Simulation summary

Task: estimate the r2SCAN+rVV10 result for Rb2In2O3 (R32).
Answer: bulk modulus 52 GPa

Q: What does r²SCAN give for the (10-12) surface of Mg2CdO3 (P-3m1)?
A: The ionization energy is 5.3 eV.

Q: What does r²SCAN give for BeWSiO$_6$ (P312)?
A: The net moment is 0.0 μB/atom.

Q: What does MPB, on r2SCAN with the gap of HSE06 give for Be$_5$Ge$_2$N$_6$ (C222)?
A: The shortest wavelength at which a waveguide's dispersion is anomalous is 509 nm.

Task: estimate the r2SCAN+rVV10 result for GeMo$_2$O$_6$ (P4$_2$/mnm).
Answer: volume 10 Å³/atom

Task: estimate the TASK result for Ba$_8$Al$_{16}$O$_{31}$ (P1).
Answer: theoretical excess of the least direct gap over the band gap in TASK 0.06 eV

Task: estimate the r²SCAN result for TlLa2VMo2O12 (C2/c) (temperature: 300).
Answer: lattice thermal conductivity along c at 300 K by the Boltzmann equation in r2SCAN 1.21 W/(m K)

Task: estimate the r²SCAN result for Tl$_2$GaAlTe$_4$ (I$\bar{4}$2m).
Answer: energy of formation -0.5 eV/atom

Q: What does r²SCAN give for Ca$_2$Nb$_2$O$_6$F (I4$_1$22)?
A: The net moment is 0.1 μB/atom.

Task: estimate the r²SCAN result for the (110) face of VH (vanadium monohydride) (Cccm) (alternative termination).
Answer: surface energy 2.3 J/m2

Q: What does r²SCAN give for Mg$_2$ZrSnO$_6$ (R3) (temperature: 300)?
A: The lattice thermal conductivity in its best direction at 300 K by the Boltzmann equation in r2SCAN is 9.69 W/(m K), the mean lattice thermal conductivity with one isotope of each element at 300 K by the Boltzmann equation in r2SCAN is 9.77 W/(m K), the share of the heat-carrying phonons' scattering that is by four-phonon collisions at 300 K by the Boltzmann equation in r2SCAN is 3.7 %, the free path beyond which half of the heat is carried at 300 K by the Boltzmann equation in r2SCAN is 69.8 nm, the lattice thermal conductivity along a at 300 K by the Boltzmann equation in r2SCAN is 9.56 W/(m K) and the lattice thermal conductivity along b at 300 K by the Boltzmann equation in r2SCAN is 9.56 W/(m K).

Task: estimate the r²SCAN result for La$_2$NiOs$_3$ (R$\bar{3}$m).
Answer: mean linear thermal expansion at 300 K in the full quasi-harmonic approximation by r2SCAN 9.4 10⁻⁶/K, share of the positive part of the expansion at 300 K that modes with a negative Grüneisen parameter cancel, by r2SCAN 1 % and mismatch between 8 × 10⁻⁶/K and the mean linear thermal expansion from 300 to 1000 K by r2SCAN 1.1 10⁻⁶/K

Task: estimate the r2SCAN+rVV10 result for Cs$_2$Zn$_3$SnTe$_6$ (C2/c).
Answer: bulk modulus 25 GPa

Task: estimate the HSE result for AlSi$_3$C$_3$N (P3m1).
Answer: theoretical band gap 3.6 eV

Task: estimate the r2SCAN+rVV10 result for Rb2Ge2O3 (R-3m).
Answer: energy of formation -1.6 eV/atom

Task: estimate the G₀W₀@r2SCAN result for HfZrO$_4$ (HZO) (P$\bar{4}$m2).
Answer: complexity factor of the holes by G0W0 9.4, hole mass by G0W0, in the lightest direction 1.08 mₑ, hole mass by G0W0, in the heaviest direction 2.81 mₑ, assured complexity factor of the holes by G0W0 2.4 and assured density-of-states mass of the holes by G0W0 2.66 mₑ